Calculated properties

Compound, Method, Remark, Result
(111) twin plane in monoclinic ZrO2, r2SCAN, -, minimum O-O distance 2.43 Å; minimum interatomic distance between O and Zr 1.97 Å; minimum Zr-Zr distance 3.28 Å
(302)[010] STGB in rutile TiO2, r2SCAN, may depend on the cell's size; a lower structure may exist; the boundary is a wide layer, minimum O-O distance 2.41 Å; minimum interatomic distance between O and Ti 1.76 Å; minimum Ti-Ti distance 2.88 Å
Σ13 (320)[001] symmetric tilt grain boundary in rutile SnO2, r2SCAN, may depend on the cell's size, minimum O-O distance 2.56 Å; minimum interatomic distance between O and Sn 1.98 Å; minimum Sn-Sn distance 3.20 Å